{"formula": "gas-phase reaction Al(CH3CH(CH2)CH3)2(MeCp) → Al(CH3CH(CH2)CH3)2 + MeCp", "xc": "CCSD(T)//PBE0-D3(BJ)", "remark": "not checked against measurements", "reaction enthalpy at 298 K [kJ/mol]": 333.4}